According to HSE06 hybrid DFT, Cr replacing Mg in MgO (magnesium oxide) [Fm-3m, no. 225] (net magnetization 2 μB (q = +2), 3 μB (q = +1)) has a (2+/1+) double donor level above the valence band of 0.58 eV and a (2+/1+) double donor level below the conduction band of 5.96 eV. At the HSE06 hybrid DFT level, an Au–Ga defect pair (Au_Si–Ga_Si) in diamond cubic silicon (net magnetization 2 μB (q = 0), 1 μB (q = -1)) (remark: the spin is unsure) shows an acceptor ionization energy (0/1−) of 0.66 eV and a (0/1−) acceptor level below the conduction band of 0.48 eV. According to HSE06 hybrid DFT, Nb replacing Si in HfSiO4 (hafnium silicate) [I41/amd, no. 141] (remark: less sure for a partly filled d or f shell; an unsure finite-size correction; the carriers may be the host's own; a charge may not be stable; the host's gap may be too narrow; this method missed its lab check) has a (4−/5−) transition level above the valence band of 6.93 eV and a (4−/5−) transition level below the conduction band of 0.32 eV. At the r2SCAN with HSE06 band edges + a polaron self-interaction correction level, Ba replacing Al in ordered Sc0.125Al0.875N [Cm, no. 8] (ordered compound, not a random alloy, Wyckoff site 2a, 4 × N at d_avg = 1.91 Å) (remark: the host's gap may be too narrow; this method missed its lab check) shows an acceptor ionization energy (0/1−) of 1.66 eV and a (0/1−) acceptor level below the conduction band of 3.69 eV. At the DD-r2SCAN level, S replacing O in ordered Hf0.5Zr0.5O2 [Pc, no. 7] (O position, neighbour shell 2 Hf + 2 Zr averaging 2.19 Å, spin moment 0 μB at q = +6, 1 μB at q = +5) (remark: it has rearranged away from the named sites; one charge is never the lowest (negative U); an unsure charge correction; a lower structure may be missing) shows a (6+/5+) transition level above the valence band of 3.36 eV and a (6+/5+) transition level below the conduction band of 2.97 eV. According to r2SCAN+rVV10 + SOC, interstitial Nb inside the layer in free-standing monolayer 2H-MoS2 (remark: the same atoms are lower as another defect; such values missed their lab check) has a (2+/1+) double donor level above the valence band of -0.68 eV, a (2+/1+) double donor level below the conduction band of 2.41 eV, a Fermi-level position of the +2/+1 charge-state transition, with the vacuum level as zero of -6.80 eV, a (1+/0) donor level above the valence band of 0.17 eV, a donor ionization energy (1+/0) of 1.56 eV and a Fermi-level position of the +1/0 charge-state transition, with the vacuum level as zero of -5.95 eV. According to HSE06 hybrid DFT, the Ru interstitial in ordered Mg0.75Cd0.25Te [P-43m, no. 215] (ordered alloy) (remark: a lower state may be missing; spin-orbit coupling matters here, and is left out; less sure for a partly filled d or f shell; the host's gap may be too narrow; this method missed its lab check) has a (2+/1+) double donor level above the valence band of 0.39 eV, a (2+/1+) double donor level below the conduction band of 2.37 eV, a (1+/0) donor level above the valence band of 1.59 eV, a donor ionization energy (1+/0) of 1.16 eV, an acceptor ionization energy (0/1−) of 2.57 eV and a (0/1−) acceptor level below the conduction band of 0.18 eV. At the DD-r2SCAN level, Tc on Al's site in wurtzite AlN [P63mc] (net spin 4 μB at charge 0 and 5 μB at charge -1, in a metastable form at charge 0) shows an acceptor ionization energy (0/1−) of 3.93 eV and a (0/1−) acceptor level below the conduction band of 2.72 eV. According to HSE06 hybrid DFT, the N interstitial in bixbyite indium oxide (net magnetization 0 μB (q = +3), 1 μB (q = +2)) has a (3+/2+) triple donor level above the valence band of 1.00 eV and a (3+/2+) triple donor level below the conduction band of 1.61 eV. According to DD-RSH-CAM + a hydrogenic model with r2SCAN's band mass, Be replacing Al in ordered Ga0.875Al0.125As [F-43m, no. 216] (ordered alloy) (remark: spin-orbit coupling matters here, and is left out; this method missed its lab check) has an acceptor ionization energy (0/1−) of 0.04 eV and a (0/1−) acceptor level below the conduction band of 1.67 eV. At the r2SCAN meta-GGA level, a F–Ti defect pair (F_O–Ti_Zr) in monoclinic zirconia [P21/c, no. 14] (global-minimum configuration found for each charge state) (remark: not checked against measurements) shows an acceptor ionization energy (0/1−) of 3.98 eV, a pressure coefficient of the (0/-1) transition level relative to the valence band maximum of 27 meV/GPa and a rate of change with pressure of EC − ET for the (0/-1) level of -26 meV/GPa. According to DD-RSH-CAM, Ca replacing Al in Al7BN8 [Cm, no. 8] (chemically ordered alloy, 4b site, 4 N neighbors, mean bond length 1.90 Å) (remark: this method missed its lab check) has a (3+/2+) triple donor level above the valence band of 0.67 eV and a (3+/2+) triple donor level below the conduction band of 5.22 eV. According to HISS, vanadium replacing Ga in zinc-blende gallium phosphide [F-43m, no. 216] (net magnetization 2 μB (q = 0), 3 μB (q = -1)) (remark: this method missed its lab check) has an acceptor ionization energy (0/1−) of 1.64 eV and a (0/1−) acceptor level below the conduction band of 0.91 eV. According to HSE06 hybrid DFT, B on Ga's site next to a vacancy of Ga in wurtzite GaN [P63mc] (in its lowest form at each charge) (remark: the spin is unsure; not checked against measurements) has an acceptor ionization energy (0/1−) of 1.42 eV, a pressure coefficient of the (0/-1) transition level relative to the valence band maximum of -1 meV/GPa and a rate of change with pressure of EC − ET for the (0/-1) level of 39 meV/GPa. According to G0W0 from r2SCAN + r2SCAN relaxation energies, N replacing O in ZrSiO4 (zirconium silicate) [I41/amd, no. 141] (remark: an unsure finite-size correction; the carriers may be the host's own; a charge may not be stable; the host's gap may be too narrow; not converged with the cell's size; not checked against measurements) has a (5+/4+) transition level above the valence band of 0.49 eV. At the DD-r2SCAN level, a N–vacancy defect pair (N_O–V_O) in sapphire (alumina) (net magnetization 1 μB (q = 0), 0 μB (q = -1)) shows an acceptor ionization energy (0/1−) of 5.90 eV and a (0/1−) acceptor level below the conduction band of 4.25 eV. At the DD-PBE0 on r2SCAN geometries level, amorphous CaMgSi2O6 with one added In atom (cell average, taking the minimum-energy configuration from each cell) (remark: not checked against measurements; a learned potential made the glass) shows a (3+/1+) transition level above the valence band of 4.28 eV and a (1+/0) donor level above the valence band of 6.00 eV. At the DD-RSH-CAM level, Ti replacing Al in ordered Ga0.75Al0.25P [P-43m, no. 215] (ordered alloy) (remark: less sure for a partly filled d or f shell; this method missed its lab check) shows a (1+/0) donor level above the valence band of 0.65 eV, a donor ionization energy (1+/0) of 1.72 eV, an acceptor ionization energy (0/1−) of 1.70 eV and a (0/1−) acceptor level below the conduction band of 0.67 eV. According to HSE06 hybrid DFT, Ba on Hf's site next to Nb on Hf's site in monoclinic HfO2 [P21/c] (in its lowest form at each charge) (remark: not checked against measurements) has a (1−/2−) double acceptor level above the valence band of 4.26 eV, a pressure coefficient of the (-1/-2) transition level relative to the valence band maximum of 7 meV/GPa and a rate of change with pressure of EC − ET for the (-1/-2) level of -7 meV/GPa. According to HSE06 hybrid DFT, Si replacing Bi in rhombohedral bismuth telluride [R-3m, no. 166] (remark: spin-orbit coupling matters here, and is left out; this method missed its lab check) has a (1+/1−) transition level above the valence band of 0.39 eV and a (1+/1−) transition level below the conduction band of 0.47 eV. At the DD-r2SCAN level, B on C's site next to a vacancy of Si in 4H-SiC [P63mc] (on the hexagonal site of Si and the quasi-cubic site of C, net spin 2 μB at charge -1 and 1 μB at charge -2) (remark: the same atoms are lower as another defect) shows a (1−/2−) double acceptor level above the valence band of 2.55 eV and a (1−/2−) double acceptor level below the conduction band of 0.95 eV. At the DD-RSH-CAM level, Cl replacing As in luzonite-type Ga0.75Al0.25As (ordered alloy) shows a (2+/0) transition level above the valence band of 1.17 eV and a (2+/0) transition level below the conduction band of 0.73 eV. At the rev-vdW-DF2 level, an adatom of F on free-standing monolayer WSe2 (2H) under 4% biaxial tension (remark: such values missed their lab check) shows an acceptor ionization energy (0/1−) of 0.50 eV, a (0/1−) acceptor level below the conduction band of 0.60 eV and a Fermi-level position of the 0/-1 charge-state transition, with the vacuum level as zero of -4.93 eV. At the r2SCAN meta-GGA level, Nb replacing In in zinc-blende indium phosphide [F-43m, no. 216] (net magnetization 0 μB (q = +2), 1 μB (q = +1)) (remark: this method missed its lab check) shows a (2+/1+) double donor level above the valence band of 0.16 eV and a (2+/1+) double donor level below the conduction band of 0.87 eV.